DFT results

Formula  Symmetry  Functional  Result
orthorhombic lanthanum beryllium oxide La2BeO4  Pnma  r2SCAN meta-GGA  ε_inf 3.74; minimum optical phonon frequency at q = 0 65 cm⁻¹; highest Γ-point phonon frequency including LO–TO splitting 1037 cm⁻¹; mean wavenumber of the polar vibrational modes 202 cm⁻¹
SrGeF  R-3m  r2SCAN meta-GGA  ε_inf 8.43; minimum optical phonon frequency at q = 0 87 cm⁻¹; highest Γ-point phonon frequency including LO–TO splitting 338 cm⁻¹; frequency of the softest polar mode 89 cm⁻¹; Δn(0) 0.53
hexagonal Br2OTh  P6_3/mmc  r2SCAN meta-GGA  ε_inf 3.94; minimum optical phonon frequency at q = 0 9 cm⁻¹; highest Γ-point phonon frequency including LO–TO splitting 511 cm⁻¹; mean wavenumber of the polar vibrational modes 114 cm⁻¹
trigonal neodymium uranium oxide Nd2UO6  P-3m1  r2SCAN meta-GGA  ε_inf 5.47; minimum optical phonon frequency at q = 0 88 cm⁻¹; highest Γ-point phonon frequency including LO–TO splitting 765 cm⁻¹; mean wavenumber of the polar vibrational modes 238 cm⁻¹
tetragonal BaC4O4  I4/mcm  r2SCAN meta-GGA  ε_inf 3.17
trigonal rubidium gold selenide RbAu3Se2  P-3m1  r2SCAN meta-GGA  ε_inf 5.89; minimum optical phonon frequency at q = 0 35 cm⁻¹; highest Γ-point phonon frequency including LO–TO splitting 245 cm⁻¹
Na3As-type Na3Sb  -  r2SCAN meta-GGA  ε_inf 7.13; minimum optical phonon frequency at q = 0 47 cm⁻¹; highest Γ-point phonon frequency including LO–TO splitting 205 cm⁻¹; mean wavenumber of the polar vibrational modes 110 cm⁻¹
monoclinic AgBiP2S6  P2_1  r2SCAN meta-GGA  ε_inf 7.45; minimum optical phonon frequency at q = 0 32 cm⁻¹; highest Γ-point phonon frequency including LO–TO splitting 632 cm⁻¹
TlBi3O4Br2  Amm2  r2SCAN meta-GGA  ε_inf 5.55; minimum optical phonon frequency at q = 0 55 cm⁻¹; highest Γ-point phonon frequency including LO–TO splitting 564 cm⁻¹; mean wavenumber of the polar vibrational modes 74 cm⁻¹
tetragonal CdClF  P4/nmm  r2SCAN meta-GGA  ε_inf 3.57; minimum optical phonon frequency at q = 0 68 cm⁻¹; highest Γ-point phonon frequency including LO–TO splitting 421 cm⁻¹; mean wavenumber of the polar vibrational modes 74 cm⁻¹
spinel CuIn5S8  -  r2SCAN meta-GGA  ε_inf 7.51; lowest optic-mode frequency ω_opt,min 52 cm⁻¹; highest Γ-point phonon frequency including LO–TO splitting 361 cm⁻¹; greatest of the three principal refractive indices 2.74; average transverse effective charge of indium 3.42 e
rhombohedral cesium lithium lead telluride CsLiPb2Te3  R3m  r2SCAN meta-GGA  ε_inf 9.49
monoclinic CsH3Li2O3  P2_1/m  r2SCAN meta-GGA  ε_inf 2.55; minimum optical phonon frequency at q = 0 55 cm⁻¹; highest Γ-point phonon frequency including LO–TO splitting 3822 cm⁻¹
cubic rubidium scandium neptunium oxide Rb2ScNpO6  Fm-3m  r2SCAN meta-GGA  ε_inf 4.91; lowest optic-mode frequency ω_opt,min 124 cm⁻¹; highest Γ-point phonon frequency including LO–TO splitting 758 cm⁻¹; greatest of the three principal refractive indices 2.21; largest principal component of the Born dynamical charge on scandium 5.96 e
trigonal strontium calcium scandium oxide SrCa2Sc6O12  P-3  HSE06 hybrid DFT  ε_inf 3.90; minimum optical phonon frequency at q = 0 -56 cm⁻¹; highest Γ-point phonon frequency including LO–TO splitting 685 cm⁻¹
monoclinic Br3Cl2Li3O4  P2  r2SCAN meta-GGA  ε_inf 3.15